crystal  space group  system  theory  remark  result
SiMe2(NMe2)2 adsorbed on fluorinated rutile TiO2(110), with 5.2 terminal F and 5.2 bridging F per nm²  -  adsorbed without dissociation, 0.87/nm²  RPBE-D3//r2SCAN+rVV10  not checked against measurements; the gap nearly closes, so it's sensitive to the cell and method; depends on the slab's thickness; the surface is metastable, as it has a lower form  ΔE_ads (negative means binding) -1.26 eV
perovskite NaTaO3  -  (111) film at -2% biaxial strain, space group P21/c, pseudocubic axes a ≤ b ≤ c  PBEsol on r2SCAN+rVV10 geometries  this method missed its lab check  optical dielectric constant ε_opt (E ∥ a) 5.27; b-axis optical permittivity 5.26; ε^∞_cc 5.26
transition state of the gas-phase reaction HfCp2Cl2 + cyclo[CH2SiH2CH2SiH2] → Hf(CH2SiH2CH2SiH2Cl)Cp2Cl  -  singlet path; second reactant: a molecular model of a carbosilane ring of two Si; surface modeled: a low-k organosilicate  ωB97X-D3(BJ)  another of the model's groups binds in the highest saddle, which may lie too low  modulus of the imaginary frequency ω‡ 89 1/cm; Hf···Si separation in the additional bonding contact between the reactants 3.22 Å; Mayer bond order for the additional inter-reactant Hf-Si bond 0.23; Hf···H separation in the additional bonding contact between the reactants 1.88 Å; Mayer bond order for the additional inter-reactant Hf-H bond 0.41
bare (0001)-oriented slab of hexagonal La2O3  -  C atom (bonded to 3 F and C; one of 2 alike) of intact adsorbed hexafluoroacetylacetone (enol), coverage 0.83 × 10¹⁴ cm⁻²  r2SCAN+rVV10  -  shortest C-F bond distance 1.33 Å; longest C–F bond 1.36 Å; carbon–carbon bond length 1.54 Å; vertical distance above the highest heavy atom of the adsorbate-free surface 2.6 Å
amorphous In-Ga-O with In:Ga = 1:5  -  O atom (bonded to 1 In and 3 Ga at 1.83 to 2.62 Å), non-defective cell, melt-quench realization 5  r2SCAN with semicore states  such values missed their lab check; a learned potential made the glass  ¹⁷O NMR quadrupolar coupling parameter C_Q 4.06 MHz
wurtzite AlN with Ca on 25% of the cation sites and Sn on 25% of the cation sites  -  stress-free, one quasi-random Al24Ca12Sn12N48 cell, lowest unconstrained path found for polarization reversal in 48 formula units  r2SCAN+rVV10  -  VTS per cation 26.44 Å³; ratio of lattice constants c/a at the transition state 1.579; computed band gap (at the transition state) 1.04 eV
gaseous AsH(NEt2)2  -  name: bis(diethylamino)arsine  binary-encounter-Bethe (BEB) theory on Hartree-Fock orbitals with an ωB97M-V threshold  not checked against measurements  total electron impact ionisation cross-section at 50 eV 27.9 Å²; total electron impact ionisation cross-section at 70 eV 29.6 Å²; total electron impact ionisation cross-section at 100 eV 28.8 Å²; total electron impact ionisation cross-section at 200 eV 22.8 Å²; total electron impact ionisation cross-section at 500 eV 13.3 Å²; total electron impact ionisation cross-section at 1000 eV 8.04 Å²
beta-Ga2O3  C2/m  As on Ga's site, charge +1, spin 1/2, on the Ga site with 4 O at a mean 1.84 Å, about Cs symmetry, nucleus: O with 1 As at 1.77 Å and 2 Ga at 1.90 to 2.11 Å, 1.77 Å from the atom with the most spin, mean of 2 alike  hybrid DFT (HSE06)  this charge is never the stable one  p-orbital spin population in the atom's PAW sphere 0.042 electrons